* ScZr3C [Pm-3m, #221]: MACE-MPA-0 (machine-learned potential) bulk modulus B_0 109 GPa
* ordered InAs0.8Sb0.2 [R3m, #160]: DFT-PBEsol bulk modulus B_0 52 GPa
* ordered ZrS1.25Se0.75 [Pm, #6]: rVV10 bulk modulus B_0 37 GPa
* RaCd2P2 [P-3m1, #164]: PET-MAD-S 1.6 (machine-learned potential) bulk modulus B_0 50 GPa
* Cu2HgBr2ClI [P1, #1]: PET-OMAD-S (machine-learned potential) bulk modulus B_0 19 GPa
* In4Sn2TeS [I-4, #82]: DFT-PBEsol bulk modulus B_0 39 GPa
* ordered Cd0.75Zn0.25Te [Pmm2, #25]: PET-MAD-S 1.6 (machine-learned potential) bulk modulus B_0 40 GPa
* Cs2AuAs [Cmcm, #63]: DFT-PBEsol bulk modulus B_0 18 GPa
* Mg3TaPd4 [P4/mmm]: DFT-PBEsol bulk modulus B_0 125 GPa
* Cr4SeS7 [Cm]: r²SCAN+rVV10 bulk modulus B_0 52 GPa
* Hf5Al [Cmmm, #65]: DFT-PBEsol bulk modulus B_0 113 GPa
* Ga3BP4 [Cm, #8]: DFT-PBEsol bulk modulus B_0 96 GPa
* ScCuPb [F-43m, #216]: PET-MAD-S 1.6 (machine-learned potential) bulk modulus B_0 78 GPa
* TaZrWSi6 [Fmm2]: DFT-PBEsol bulk modulus B_0 182 GPa
* Y4CuZn [P4/mmm]: DFT-PBEsol bulk modulus B_0 55 GPa
* Cd2HgS2Se [Imm2]: PET-OMAD-S (machine-learned potential) bulk modulus B_0 56 GPa
* In6PSb3As2 [C2, #5]: PET-MAD-S 1.6 (machine-learned potential) bulk modulus B_0 50 GPa
* HfAgZn2 [Fm-3m, #225]: PBEsol+SOC bulk modulus B_0 123 GPa
* NbSi5C6 [P3m1, #156]: PET-MAD-S 1.6 (machine-learned potential) bulk modulus B_0 207 GPa
* ZnGa4P4S [R3m]: PET-MAD-S 1.6 (machine-learned potential) bulk modulus B_0 76 GPa
* RuGe2Al6 [P-62m, #189]: DFT-PBEsol bulk modulus B_0 97 GPa
* ZnBe4Se2Te3 [I-4m2, #119]: DFT-PBEsol bulk modulus B_0 64 GPa
* ordered Mg0.2Cd0.8Te [I-4m2, #119]: DFT-PBEsol bulk modulus B_0 40 GPa
* Zn2LaSi2 [P4/mmm, #123]: DFT-HSE06 bulk modulus B_0 85 GPa
* Ca4NAsTe [Cmcm]: DFT-PBEsol bulk modulus B_0 54 GPa
* MgZrIrAl [F-43m, #216]: PET-MAD-S 1.6 (machine-learned potential) bulk modulus B_0 133 GPa
* MgGa2S2Te2 [C2]: DFT-HSE06 bulk modulus B_0 35 GPa
* In3Al3PSb5 [P3m1, #156]: DFT-PBEsol bulk modulus B_0 51 GPa
* Pt2CdAl [P4/mmm, #123]: MACE-MPA-0 (machine-learned potential) bulk modulus B_0 142 GPa
* La2Co2Al [Immm]: DFT-PBEsol bulk modulus B_0 78 GPa
* ordered Si0.5Sn0.5 [Pmma, #51]: PET-OMAD-S (machine-learned potential) bulk modulus B_0 58 GPa
* NbZn2 [P6/mmm, #191]: DFT-PBEsol bulk modulus B_0 151 GPa